Computed values

At the r2SCAN with HSE06 band edges level, the point defect Gd$_{Al}$ in Ga$_7$AlAs$_8$ [F-43m] (ordered compound, μ$_i$ set to the pure elements) (remark: the guest's 4f shell is frozen; not checked against measurements) shows a midgap formation energy of 0.12 eV and a lowest-formation-energy charge state at midgap of 0.00 e.

According to HSE06, O interstitial in an amorphous In-Ga mixed oxide (In:Ga = 3:1 by moles of metal) (remark: a learned potential made the glass; not checked against measurements, and a related check on crystals missed) has a transition energy E(0/-2), standard deviation over sites of 0.13 eV.

According to G0W0@ωB97X-D3(BJ)//ωB97X-D3(BJ), gaseous TaF3(NH2) (name: amidotrifluorotantalum) (remark: not checked against measurements) has an IE of occupied level 7, numbered from the top with degenerate levels merged of 16.1 eV, an IE of occupied level 8, numbered from the top with degenerate levels merged of 16.6 eV, an IE of occupied level 9, numbered from the top with degenerate levels merged of 17.4 eV, an IE of occupied level 10, numbered from the top with degenerate levels merged of 27.0 eV and an IE of occupied level 11, numbered from the top with degenerate levels merged of 35.9 eV.

According to HSE06 on r2SCAN geometries, cobalt interstitial in amorphous MgSiO$_3$ (q = +2, midgap Fermi level, mean over the most stable site in each supercell) (remark: not checked against measurements; a learned potential made the glass; the glass settled further in some cells) has a solution energy relative to an isolated Co atom of -3.19 eV.

At the PBE0-D3(BJ)//ωB97X-D3(BJ) level, the product complex of PtF$_6$ + CH$_3$C(O)OH → Pt(CH$_3$C(O)O)F$_5$ + HF (gas-phase protolysis) (on the triplet surface) (remark: not checked against measurements; strong spin-orbit coupling is left out) shows a relative enthalpy ΔH at 298 K (isolated reactants taken as zero) of -132.6 kJ/mol.

At the BEEF-vdW on rev-vdW-DF2 geometries level, an ordered monolayer of the thiol C8H18S (R-SH → RS* + H*, R = octyl, H* on a surface anion) on (001) face of bare monoclinic ZrO$_2$ (packing density 3.73 molecules/nm², 1 per supercell) (remark: not checked against measurements; the surface may rebuild to a lower form) shows a reaction energy per molecule relative to the uncoated surface and gas-phase molecules (negative = favorable) of -1.31 eV.

According to r2SCAN on HSE06 geometries, the F$_{O}$–F$_{O}$ complex in zircon (ZrSiO$_4$) (charge +1, spin 1/2, about C2 symmetry, nucleus: Zr with 6 O at 2.14 to 2.33 Å and 2 F at 2.32 Å, with the most spin) (remark: this charge is never the stable one) has a local spin population from Voronoi analysis of 0.704 electrons.

According to HSE06 on r2SCAN geometries, an O atom (neighbours Ga at 1.86 Å (which has 4 O), Ga at 1.91 Å (3 O), In at 2.07 Å (5 O); 2.64 Å from the defect) at an O vacancy with one H 2.4 Å away (charge 0; as H on metal; the missing O was bonded to 3 In and 1 Ga; the metals nearest to the vacant site are Ga at 1.6 Å, In at 2.3 Å, In at 2.5 Å, In at 3.6 Å and Ga at 3.8 Å) in amorphous In-Ga-Zn oxide (In:Ga:Zn = 3:1:1) (remark: a learned potential made the glass; it may ionize in a larger cell; this form is never the stable one in HSE06) has a l = 0 component of the spin population in the atom's PAW augmentation sphere of 0.015 electrons and a n$_p$↑ − n$_p$↓ within the atomic PAW sphere of 0.046 electrons.

At the HSE06 level, the C$_{Al}$–V$_{O}$ complex in sapphire (aluminum oxide) (M$_{tot}$ = 0 μ_B at q = +3, M$_{tot}$ = 1 μ_B at q = +2, metastable state at q = +2) (remark: it has rearranged away from the named sites; one charge is never the lowest (negative U); an unsure charge correction) shows a (3+/2+) triple donor level above the valence band of 4.04 eV and a (3+/2+) triple donor level below the conduction band of 4.07 eV.

At the r2SCAN level, Hf dopant on the Ge lattice site at the Shockley partial with 90° between its line and Burgers vector in germanium [Fd-3m] (Burgers vector 1/6⟨112⟩, line along ⟨110⟩, glide plane (111), core structure: glide set, with the double-period reconstruction, one defect per 16.1 Å of line) (remark: this method missed its lab check in Si) shows an E$_b$ to the dislocation (E$_b$ > 0 attractive), E$_F$ − E$_{VBM}$ = 0.02 eV of 1.30 eV and an E$_b$ to the dislocation (E$_b$ > 0 attractive), E$_F$ − E$_{VBM}$ = 0.24 eV of 1.30 eV.

According to optB86b-vdW on r2SCAN geometries, Li migration by the interstitial mechanism in Ta [P42/mnm] (remark: not checked against measurements) has a formation energy of the highest transition state for Li migration, referenced to bulk Li of 3.73 eV.

According to CCSD(T)//ωB97X-D3(BJ), gaseous GeEt2Cl2 (name: dichlorodiethylgermane) (remark: not checked against measurements) has an ionisation energy (vertical) of 10.27 eV, a first adiabatic ionization energy of 9.57 eV, an adiabatic electron affinity E$_{ea}$ of 0.58 eV and a VDE (anion) of 2.62 eV.

According to r2SCAN, an In atom (bonded to 4 O and 1 H; to 5 O without the defect; 2.08 Å from the defect) at an O vacancy holding one H (charge +1; as H on metal; the missing O was bonded to 3 In; nearest metals In at 2.1 Å, In at 2.2 Å, In at 2.6 Å, Ga at 2.7 Å and Ga at 3.2 Å) in amorphous In-Ga-Zn oxide (In:Ga:Zn = 2:1:3) (remark: such values missed their lab check, which had only other elements; a learned potential made the glass) has a ¹¹⁵In NQCC (C_Q) of 153 MHz and an EFG tensor asymmetry of 0.53.

According to RPBE//r2SCAN+rVV10, the reaction O-H* + GaCl3 → O-GaCl2* + HCl (first ligand exchange) on hydroxylated monoclinic-phase HfO$_2$(-111) at 2.3 terminal plus 2.3 bridging OH per nm² (in-plane supercell area of 1.31 nm²) (remark: not checked against measurements) has a reactant adsorption energy (negative if bound) of -1.09 eV, an overall reaction energy ΔE (isolated reactants → isolated products) of -0.39 eV, a net energy change for adsorption plus surface reaction, starting from separated reactants and excluding product desorption of -0.26 eV and a gaseous product desorption energy of -0.13 eV.

At the HSE06+D3(BJ) level, an S vacancy with added N near the interface of amorphous Al2O3 on monolayer MoS2 (1.5 Å into the monolayer MoS2 from interface 1) (remark: one site in one model; not checked against measurements) shows an energy gain on capture of a free N atom (positive if bound) without change of the charge state +1 of 6.03 eV, an energy gain on capture of a free N atom (positive if bound) without change of the charge state 0 of 5.92 eV, an E$_{bind}$ (free N atom reference, >0 = bound), E$_F$ = E$_{VBM}$ of single-layer MoS$_2$ of 6.03 eV, an E$_b$ (>0 bound, free N atom reference) at midgap E$_F$ in ML MoS$_2$ of 6.11 eV and a binding energy relative to a free N atom, positive if bound, Fermi level at the conduction-band bottom of 1L MoS$_2$ of 6.38 eV.

At the r2SCAN level, the point defect V$_{Te}$ in cadmium telluride (charge +2, atom: Cd with 3 Te at 2.76 Å, 3.6 Å from the defect) shows a ground-state Bader charge of Cd of 0.57 e and a Cd Bader charge variation ΔQ with respect to the perfect lattice of -0.03 e.